- Na2HgGeS4 (I-4): r2SCAN+rVV10 electrons per atom (filled shells, Hg 5d) 9.9, band centre from the valence band top (filled shells, Hg 5d) -5.87 eV, electrons per atom (filled shells, Ge 4s) 1.2, band centre from the valence band top (filled shells, Ge 4s) -9.92 eV, electrons per atom (filled shells, Ge 4p) 2.2, electrons per atom (filled shells, S 3p) 4.9
- La5IrGe2 (Pbam): r²SCAN electrons per atom (filled shells, Ge 4s) 1.4, band centre from the Fermi level (filled shells, Ge 4s) -7.73 eV, electrons per atom (filled shells, Ge 4p) 3.1, band centre from the Fermi level (filled shells, Ge 4p) -1.54 eV
- Ba6IrPt2 (R-3): r²SCAN electrons per atom (filled shells, Ba 5p) 6.0, band centre from the Fermi level (filled shells, Ba 5p) -14.01 eV, electrons per atom (filled shells, Ir 5d) 8.9, band centre from the Fermi level (filled shells, Ir 5d) -1.65 eV, electrons per atom (filled shells, Pt 5d) 9.5, band centre from the Fermi level (filled shells, Pt 5d) -2.81 eV
- Mg2CuAu3 (Cmmm): r²SCAN electrons per atom (filled shells, Cu 3d) 9.8, band centre from the Fermi level (filled shells, Cu 3d) -2.49 eV, electrons per atom (filled shells, Au 5d) 9.8, band centre from the Fermi level (filled shells, Au 5d) -4.99 eV
- Fe3Br8 (C2/m): r2SCAN+U+rVV10 electrons per atom (filled shells, Fe 3d) 6.0, band centre from the valence band top (filled shells, Fe 3d) -4.83 eV, electrons per atom (filled shells, Br 4p) 5.5, band centre from the valence band top (filled shells, Br 4p) -1.67 eV
- Sr2InOsO6 (P21/c): r²SCAN electrons per atom (filled shells, In 5s) 0.5, band centre from the valence band top (filled shells, In 5s) -7.09 eV, electrons per atom (filled shells, In 5p) 0.7, band centre from the valence band top (filled shells, In 5p) -4.99 eV, electrons per atom (filled shells, Os 5d) 5.2, band centre from the valence band top (filled shells, Os 5d) -4.43 eV
- Pb5GeCl12 (C2/m): r2SCAN+rVV10 electrons per atom (filled shells, Cl 3p) 5.4, band centre from the valence band top (filled shells, Cl 3p) -2.27 eV
- Ba4InSn3 (Pmm2): r²SCAN electrons per atom (filled shells, Ba 5p) 6.0, band centre from the Fermi level (filled shells, Ba 5p) -14.10 eV, electrons per atom (filled shells, In 5s) 1.5, band centre from the Fermi level (filled shells, In 5s) -4.92 eV, electrons per atom (filled shells, In 5p) 2.8, band centre from the Fermi level (filled shells, In 5p) -1.22 eV
- La2Pd2SbAs (P-6m2): r²SCAN electrons per atom (filled shells, As 4p) 3.8, band centre from the Fermi level (filled shells, As 4p) -3.40 eV
- C12H14N2O2S4 (P21/c): r2SCAN+rVV10 electrons per atom (filled shells, N 2p) 3.1, band centre from the valence band top (filled shells, N 2p) -6.18 eV, electrons per atom (filled shells, S 3p) 4.0, band centre from the valence band top (filled shells, S 3p) -2.55 eV
- SrCa2Sn3Te6 (C2/m): r2SCAN+rVV10 electrons per atom (filled shells, Sn 5s) 1.9, band centre from the valence band top (filled shells, Sn 5s) -5.92 eV, electrons per atom (filled shells, Sn 5p) 1.8, electrons per atom (filled shells, Te 5s) 1.8, band centre from the valence band top (filled shells, Te 5s) -11.05 eV, electrons per atom (filled shells, Te 5p) 4.9
- orthorhombic manganese phosphide (Pnma): r²SCAN electrons per atom (filled shells, Mn 3d) 5.9, band centre from the Fermi level (filled shells, Mn 3d) -2.57 eV, electrons per atom (filled shells, P 3p) 3.6, band centre from the Fermi level (filled shells, P 3p) -4.76 eV
- RbCe(SO4)2·H2O (P21/c): r2SCAN+U electrons per atom (filled shells, H 1s) 0.4, band centre from the valence band top (filled shells, H 1s) -8.97 eV, electrons per atom (filled shells, S 3p) 1.2, band centre from the valence band top (filled shells, S 3p) -8.08 eV, electrons per atom (filled shells, O 2p) 4.9, band centre from the valence band top (filled shells, O 2p) -4.92 eV
- VMoCoPt (Pmmm): r²SCAN electrons per atom (filled shells, V 3d) 3.9, band centre from the Fermi level (filled shells, V 3d) -2.04 eV, electrons per atom (filled shells, Mo 4d) 5.4, band centre from the Fermi level (filled shells, Mo 4d) -2.76 eV, electrons per atom (filled shells, Co 3d) 7.8, band centre from the Fermi level (filled shells, Co 3d) -2.16 eV
- CsNaGeF6 (Pbcm): r²SCAN electrons per atom (filled shells, Cs 5p) 6.0, band centre from the valence band top (filled shells, Cs 5p) -4.01 eV, electrons per atom (filled shells, Ge 4s) 0.5, band centre from the valence band top (filled shells, Ge 4s) -6.31 eV, electrons per atom (filled shells, Ge 4p) 0.7, band centre from the valence band top (filled shells, Ge 4p) -3.50 eV
- TaCoIrPt (Pmmm): r²SCAN electrons per atom (filled shells, Ta 5d) 3.9, band centre from the Fermi level (filled shells, Ta 5d) -3.94 eV, electrons per atom (filled shells, Co 3d) 7.8, band centre from the Fermi level (filled shells, Co 3d) -2.38 eV, electrons per atom (filled shells, Ir 5d) 8.0, band centre from the Fermi level (filled shells, Ir 5d) -3.70 eV